Calculated properties

wurtzite AlSb [P6₃mc] by HSE06@PBE → calculated band-gap energy 1.59 eV; vs experiment: AlSb (zincblende, F-43m): band gap 1.58 eV (300 K)
SbTe₂Tl (112̄0) surface [R3̄m], film thickness 11.2 Å by DFT (PBE) → CBM depth below vacuum 4.27 eV